Computed values

HSE06 gives K2Na2PdH4 in Cmcm a computed band-gap energy of 0.9 eV.

r2SCAN+rVV10 gives Na2AgSb in F-43m a calculated density of 5.27 g/cc, an energy above the lowest-energy combination of other phases of 52 meV per atom and a cohesive energy of 2.43 eV/atom.

PBE predicts that AgF4 in R-3m has a magnetization M of 0.0 μ_B/atom.

r2SCAN gives Al2Ge2La in P-3m1 a bulk modulus B_0 of 73 GPa.

Experimentally, HfP (P63/mmc) has a density of 9.78 g/cm³ (hexagonal, theoretical density). r2SCAN gives TiP-type hafnium monophosphide a calculated density of 9.68 g/cc, an energy above the lowest-energy combination of other phases of -151 meV per atom, a cohesive energy of 6.31 eV/atom and a N(E_F) of 0.27 per eV per atom.

HSE06 predicts that Ba2PtO2 in I4/m (no spin) has a heat of formation of -1.5 eV/atom.

When PbI2 (P-3m1) is measured, the formation enthalpy is -175.48 kJ/mol (298 K). PBE predicts that PbI2 (plumbous iodide) in P31c has a heat of formation of -0.6 eV/atom.

r2SCAN+rVV10 gives LaLi2N3V in C2/m a cell volume per atom of 13 A^3/atom.